DFT results

* InNiO₃ [No. 62], (100) surface, 10.6 Å thick film: r2SCAN meta-GGA WF 6.2 eV
* Nb₂RhAl₃ [No. 194], (10-10) surface, 13.5 Å thick film: MS0 DOS within ~0.2 eV of E_F 0.473 states/eV per atom
* CaAu₁₀Ag₂ [No. 2], Au_Ag[0] defect, 26-atom simulation cell, with respect to the elemental phases: DFT (PBEsol) defect formation enthalpy ΔH_f -0.1 eV
* Ru₃CoAl₄ [No. 123], Cu_Co defect, 1 in every 4 substituted: r2SCAN meta-GGA DOS within ~0.4 eV of E_F 0.626 states/eV per atom
* HfS₃ [No. 11]: r²SCAN+rVV10 formation energy from the elements -1.5 eV/atom
* Nb3N [Pnma], (100) surface, 13.7 Å film: r2SCAN meta-GGA nearest-neighbor distance averaged over all atoms 2.136 Å, geometric slab thickness excluding atomic radii 12.39 Å, shortest nearest-neighbor distance 2.096 Å
* TiV3 [P4/nmm], (100) surface, 4.5 Å film: DFT-LDA (remark: doubtful: it includes the strain energy of another functional's geometry) surface formation energy 2.5 J/m2
* ScInN₂ [No. 26]: DFT (PBEsol) average electron effective mass 0.35 m_0
* Ta₃GaC₂ [No. 194], V_C[0] defect, 48 atoms/cell: HSE06 hybrid DFT DOS within ~0.4 eV of E_F 0.213 states/eV per atom
* Mn₂AgAl₃ [No. 123]: PET-OMat-S (machine-learned potential) lowest zone-center optical phonon frequency (negative if imaginary) 66.39 1/cm
* Mg3CuAl3Ge2 [P31m], Ni substituting for Ge, 1 in 6: HSE06 hybrid DFT ΔE_sub -0.4 eV
* Li₂IrSi₃ [No. 194], (10-10) surface, 12.9 Å thick film: BLYP theoretical bandgap energy 0.0 eV [measured: bulk Li2IrSi3 (phase not stated): band gap 0 eV (a metal, no gap)]
* Ba₄Au₂AsP [No. 10], Cu_Au defect (site 1 of 2), 1 in every 8 substituted: r2SCAN meta-GGA lattice parameter a 8.114 Å, cell length b 4.760 Å, lattice parameter c 8.250 Å, avg. dopant–NN distance (6 neighbors) 3.496 Å, lattice volume change on a per-atom basis 0.073 %
* VWMoMn [F-43m], Nb substituting for V, 1 in 8: rSCAN (remark: doubtful: it includes the strain energy of another functional's geometry) ΔE_sub 0.4 eV
* Mg₃Y₃PdCuGa [No. 174], Cd_Cu defect, 16.7% Cd doping: vdW-DF-cx DOS within ~0.4 eV of E_F 0.728 states/eV per atom
* Mg₆Ir₂Ag [No. 164], (11-20) surface, 4.5 Å thick film: HISS WF 3.4 eV
* Ir₆Zn₃AlGa₂ [No. 65]: r2SCAN meta-GGA volume 14 Å³ per atom
* NiAgCu₅ [No. 107]: DFT (PBEsol) volume 12 Å³ per atom
* InAl₂PAs₂ [No. 156], V_Al[0] defect (site 3 of 4), 48 atoms/cell: rev-vdW-DF2 (remark: doubtful) net spin magnetisation per cell 0.998 μB
* TiBi₂ [No. 70], (100) surface, 8.6 Å thick film: rev-vdW-DF2 (remark: doubtful: it includes the strain energy of another functional's geometry) surface formation energy 0.8 J/m2
* Ba2SrAu [P4/mmm], neutral Au interstitial, 32-atom cell: r2SCAN meta-GGA DOS within ~0.4 eV of E_F 0.927 states/eV per atom
* ZnAl₂O₄ spinel, Se_O defect, 1 in every 16 substituted: r2SCAN meta-GGA ΔE_sub 6.6 eV
* β-TiCu₃, (100) surface, 8.5 Å thick film: WC DOS within ~0.2 eV of E_F 0.804 states/eV per atom
* InS, Ga_In defect in a sheet, 1 in every 18 substituted: DFT (PBEsol) valence band maximum below the vacuum level 6.3 eV